Crystal; System; Functional; Remark; Result
oxygen interstitial close to the amorphous SiO2/amorphous InGaZnO4 interface; 3.0 Å into the amorphous InGaZnO4 from interface 2, bonded to 1 In + 1 O at charge +1, bonded to 3 In at charge -2; r2SCAN; "one site in one model; one charge is only metastable; the glass itself may hold the carrier; includes a wider rearrangement of the stack; the same calculation in HSE06 missed its lab check"; (0/-1) charge transition level above the VBM of amorphous InGaZnO4 1.98 eV
an O vacancy with added H near the interface of amorphous Al2O3 on amorphous InGaZnO4; 2.0 Å into the amorphous Al2O3 from interface 2; TASK; "one site in one model; a metastable level in HSE06; the passivant doesn't stay bonded at the defect; includes a wider rearrangement of the stack; the same calculation in HSE06 missed its lab check"; (+2/+1) charge transition level above the VBM of amorphous InGaZnO4 0.66 eV